SevenNet-0 (machine-learned potential) predicts that TiNb5NiPt [Pmm2] (remark: without LO-TO splitting) has a highest Γ-point phonon frequency of 213 cm-1.
rev-vdW-DF2 gives ScGe2BiTe5 [P3m1] (-3% biaxial strain in the (0001) plane, other dimensions held) a hole effective mass (harmonic mean over directions) of 0.125 m0, a strain energy per atom of 18.23 meV per atom and a mean in-plane stress (negative in compression) of -3.439 GPa.
DFT (LDA) predicts that Pt3PdSe8 [R-3m] has a computed bandgap energy of 0.00 eV.
r2SCAN+D3(BJ) predicts that Ti2Cl3Br3 [Amm2] (+3% biaxial strain in the (010) plane, other dimensions held) has an E_onset (α = 10 μm⁻¹) of 1.293 eV, a reflectance at 589 nm of 12.13 %, a n at 589 nm of 2.016, an imaginary part of the refractive index at 589 nm of 0.285, a n at 193 nm of 1.517 and an imaginary part of the refractive index at 193 nm of 0.992.
MS-PBEl predicts that CoLu [Pm-3m] has a mean atomic volume of 17.3 Å³/atom.
MACE-MPA-0+D3(BJ) (machine-learned potential) predicts that Mg3Ga3Si2SbO14 [P321] has a lowest zone-center optical phonon frequency (negative if imaginary) of -136.3 cm-1.
HSE03 predicts that Sn2InCu8 [C2/m] has a computed bandgap energy of 0.00 eV.
DFT (LDA) gives GaHg2CuS4 [Fmm2] (remark: doubtful: it includes the strain energy of another functional's geometry) a relative energy E_rel (reference: I-4 ordering) of 16.20 meV per atom.